First-principles data

| formula | symmetry | case | method | result |
|---|---|---|---|---|
| TiAgCu4 | F-43m | - | r²SCAN | DOS near E<sub>F</sub> (about ±0.2 eV) 0.655 states/eV per atom |
| Co8Sn | I4/mmm | - | SOGGA | DOS near E<sub>F</sub> (about ±0.2 eV) 0.989 states/eV per atom; spin polarisation near the Fermi level -55.54 %; maximum site-projected spin moment 1.425 μ_B |
| TiP-type ZrAs | - | - | SCAN+rVV10 | DOS near E<sub>F</sub> (about ±0.2 eV) 0.303 states/eV per atom |
| BaMgPt<sub>2</sub>Al | I-4m2, tetragonal | - | r²SCAN | DOS near E<sub>F</sub> (about ±0.2 eV) 0.440 states/eV per atom; intraband plasma frequency ω<sub>p</sub> (isotropic average) 4.765 eV; basal-plane Drude plasma energy ħω_p 4.890 eV; free-carrier plasma energy in the c direction 4.504 eV; directionally averaged resistivity–mean free path product 14.78 10⁻¹⁶ Ω m²; in-plane ρλ product 13.50 10⁻¹⁶ Ω m² |
| FeSi2 | Fm-3m | - | GGA-PBEsol | DOS near E<sub>F</sub> (about ±0.2 eV) 0.873 states/eV per atom; average v<sub>F</sub> 4.090 10⁵ m/s |
| NbW | Cmmm, orthorhombic | at 10 gigapascals | HSE | DOS near E<sub>F</sub> (about ±0.2 eV) 0.554 states/eV per atom; average v<sub>F</sub> 8.282 10⁵ m/s |
| TiCu<sub>2</sub> | Fd-3m, cubic | - | PBEsol+SOC | DOS near E<sub>F</sub> (about ±0.2 eV) 1.199 states/eV per atom; maximum site-projected spin moment 1.076 μ_B; maximum absolute local orbital moment 0.013 μ_B |
| CoIr<sub>7</sub> | Fm-3m, cubic | - | r2SCAN+SOC | DOS near E<sub>F</sub> (about ±0.2 eV) 0.832 states/eV per atom; maximum site-projected spin moment 2.221 μ_B; maximum absolute local orbital moment 0.069 μ_B |
| Zr<sub>3</sub>Ti<sub>3</sub>Ge<sub>2</sub>As | P-62m, hexagonal | +1% (0001) biaxial strain | HISS | DOS near E<sub>F</sub> (about ±0.2 eV) 0.245 states/eV per atom; strain energy E<sub>s</sub> 3.345 meV atom⁻¹; average in-plane stress (tensile positive) 2.734 GPa |
| LuCr2Si2 | I4/mmm | - | GGA-PBEsol | DOS near E<sub>F</sub> (about ±0.2 eV) 0.443 states/eV per atom; maximum site-projected spin moment 1.608 μ_B |
| YCuTl<sub>5</sub> | P4/mmm, tetragonal | - | DFT-LDA | DOS near E<sub>F</sub> (about ±0.2 eV) 0.534 states/eV per atom |
| BaMgCu2Al2 | P-3m1 | - | HISS+SOC | DOS near E<sub>F</sub> (about ±0.2 eV) 0.354 states/eV per atom |
| C49 TiSi<sub>2</sub> | - | - | r²SCAN | DOS near E<sub>F</sub> (about ±0.2 eV) 0.248 states/eV per atom |
| Sr2CuZn | R3m | - | rVV10 | DOS near E<sub>F</sub> (about ±0.2 eV) 0.656 states/eV per atom; average v<sub>F</sub> 5.061 10⁵ m/s |
| YPtInAl<sub>4</sub> | P4/mmm, tetragonal | - | r²SCAN | DOS near E<sub>F</sub> (about ±0.2 eV) 0.349 states/eV per atom |
| Zr<sub>2</sub>RhZn | Fm-3m, cubic | - | BLYP | DOS near E<sub>F</sub> (about ±0.2 eV) 1.014 states/eV per atom; average v<sub>F</sub> 3.277 10⁵ m/s |